amorphous InGaZnO4 quenched at 3 K/ps, In atom (neighbours O at 2.05, 2.16, 2.18, 2.27 and 2.32 Å; H at 2.02 Å; nearest metal Ga at 3.06 Å; 2.02 Å from the defect) at interstitial H (charge 0; as H on metal; nearest metals In at 2.0 Å, Ga at 2.1 Å, Ga at 2.7 Å, Ga at 2.7 Å and In at 2.8 Å) by r2SCAN (remark: a learned potential made the glass; the structure isn't a minimum in HSE06; this form is never the stable one in HSE06) → net s spin on the atom (in its PAW sphere) -0.008 electrons, net p spin on the atom (in its PAW sphere) 0.002 electrons, net d spin on the atom (in its PAW sphere) 0.017 electrons